First-principles data

formula & system & method & remark & core-level Ge 2p binding-energy shift (relative to the perfect crystal) [eV] \\
\hline
Ge (germanium) & substitutional P dopant complexed with the O interstitial, at the measured lattice, charge +1, atom: Ge with 1 O at 1.84 Å and 3 Ge at 2.42 to 2.43 Å, 1.8 Å from the defect & r2SCAN ΔSCF & such values missed their lab check; one k-point can split like atoms by about 0.3 eV; it made Ge-O's shifts about four times too small & 0.76 \\